{"compound": "A15 Nb3Pt", "space_group": "Pm-3n, No. 223", "method": "rSCAN", "DOS near E_F (about ±0.2 eV) [states/eV per atom]": 1.267}
{"compound": "Ti-Pt-Ga compound TiPtGa", "space_group": "P6_3/mmc, No. 194", "method": "hybrid DFT (HSE06)", "min. optical phonon freq. at Γ (imag. as negative) [cm^-1]": 83.71}
{"compound": "two-layer pseudowollastonite (CaSiO3)", "space_group": "C2/c, No. 15", "system": "-1.2% [001] uniaxial strain", "method": "DFT-PBEsol", "energy difference ΔE with respect to the unstrained lattice [meV per atom]": 0.670, "uniaxial stress (tension positive) [GPa]": -1.348}
{"compound": "lanthanum rhodium germanide (LaRhGe)", "space_group": "P4/nmm, No. 129", "method": "DFT-PBEsol", "ρ(300 K) [micro-ohm cm]": 58.1}
{"compound": "MnPd2PtO6", "space_group": "Cmmm", "system": "+1.5% biaxial strain in the (001) plane", "method": "hybrid DFT (HSE06)", "net magnetic moment μ [μ_B/atom]": 0.50}
{"compound": "ordered Cd0.25Zn0.75O", "space_group": "R-3m, No. 166", "method": "hybrid DFT (HSE06)", "electron effective mass m* [mₑ]": 0.21}
{"compound": "strontium aluminum tin silicide (SrAl2SnSi)", "space_group": "I4mm, No. 107", "method": "DFT-PBEsol", "remark": "without LO-TO splitting", "highest phonon wavenumber at q = 0 (without LO–TO splitting) [cm^-1]": 307}
{"compound": "PdPt3S4", "space_group": "C2/m", "method": "DFT (r2SCAN)", "volume [Å³/atom]": 17.0}